crystal & space group & theory & enthalpy of formation [eV atom⁻¹] & measured \\
\hline
Zn44Ni35Ca & P-1 & r2SCAN & -0.23 & - \\
tetrapalladium sulfide (Pd4S) & C2/m & r2SCAN & -0.16 & Pd4S (P-421c): formation enthalpy -16.5 kcal/mol (298 K) \\
tetragonal germanium disulfide & I-42d & r2SCAN+rVV10 & -0.40 & GeS2 (phase not stated): formation enthalpy -125.4 kJ/mol (298 K) \\
scheelite-type lutetium arsenate & - & r2SCAN & -2.56 & - \\